Simulation summary

At the HSE level, the cadmium mercury magnesium oxide CdHg3Mg2O6 (P1) (remark: doubtful: it includes the strain energy of another functional's geometry) shows a formation energy referenced to the Cmc21 phases of Hg2MgO3 and Cd2MgO3 of -1.230 meV/atom.